Computed values

We ran BEEF-vdW on rescaled rev-vdW-DF2 geometries on inward diffusion of O at the Rh(111) surface (the most weakly bound atom of an adsorbed layer of 5.3 O atoms/nm² (3 per cell), with the others left on the surface, from its most stable site up to 2.15 Å deep to that 2.15 to 4.3 Å deep) (remark: not checked against measurements; not the effective barrier, as the route passes a lower minimum that would trap the atom) and found that its energy of the saddle point relative to the starting site, without zero-point energy is 2.28 eV.